Calculated properties

We ran DFT-HSE06 on hexagonal V2NAs (P6_3/mmc) and found that its ΔHf is -0.80 eV/atom.
When rhombohedral Zn3CdSTe3 (R3m) is calculated with DFT-PBEsol, the ΔHf is -0.44 eV/atom.
We ran SG4 on tetragonal Y6Zn2AlIn3 intermetallic (I4mm) and found that its ΔHf is -0.47 eV/atom.
We ran DFT-PBEsol on cubic LiPdGa2 intermetallic (Fm-3m) and found that its ΔHf is -0.55 eV/atom.
We ran DFT-HSE06 on rhombohedral CoAgCu3 intermetallic (R3m) and found that its ΔHf is 0.10 eV/atom.
We ran DFT-r2SCAN on cubic PdAlSn intermetallic (F-43m) and found that its ΔHf is -0.49 eV/atom.
We ran LAK on tetragonal Ti2NbN3 (titanium niobium nitride) (I4/mmm) (remark: doubtful: it includes the strain energy of another functional's geometry) and found that its ΔHf is -1.48 eV/atom.
When trigonal LaTiBiO6 (lanthanum titanium bismuth oxide) (P312) is calculated with r2SCAN+rVV10, the ΔHf is -2.58 eV/atom.